Computed values

compound, system, method, remark, result
amorphous indium zinc oxide with an atomic In:Zn ratio of 5:1, "O atom (neighbours In at 2.14 Å (which has 6 O), In at 2.14 Å (5 O), Zn at 2.15 Å (5 O), In at 2.25 Å (6 O)), no defects, quench #6", HSE06 ΔSCF on r2SCAN geometries, not checked against measurements; a learned potential made the glass, core-level O 1s binding-energy shift (relative to its element's mean in the defect-free film) 0.01 eV
Al2O3 layer on the (0001) surface of Al0.25Ga0.75N, O atom (bonded to 3 Al at 1.71 to 1.83 Å; 4.4 Å from the defect's centre; 5.0 Å into the amorphous Al2O3 from the interface at the Ga face (0001) of Al0.25Ga0.75N) at an O vacancy (charge +2; 3.6 Å into the amorphous Al2O3 from the interface at the Ga face (0001) of Al0.25Ga0.75N) in a stack, PBEsol ΔSCF on HSE06 geometries, atoms' shifts narrowly missed their lab check; one small model of the interface; the glass has partly ordered; includes a wider rearrangement of the stack, core-level O 1s binding-energy shift (relative to the mean line inside the amorphous Al2O3 without the defect) 0.17 eV; initial-state part of the O 1s shift (relative to the mean line inside the amorphous Al2O3 without the defect) -0.11 eV; final-state (screening) part of the O 1s shift (relative to the mean line inside the amorphous Al2O3 without the defect) 0.28 eV